Computed values

non-crystalline SiO2 carrying 4.1 OH per nm² of surface, surface O atom (bonded to Si, and to Al of the adsorbate; 0.1 Å below the adsorbate-free surface's top heavy atom) beside reacted AlEt3 (split into C4H10Al (on O) and C2H5 (on Si)), coverage = 0.69/nm2 by PBEsol ΔSCF on r2SCAN+rVV10 geometries (remark: its lab check passed, but had no case like this; one small patch, and a learned potential made the glass; the surface is metastable, as it has a lower form; other products may be lower) => O 1s XPS binding energy referred to the vacuum level of the surface before adsorption and calibrated to a single measured peak 537.10 eV, O 1s BE shift from the substrate signal -1.06 eV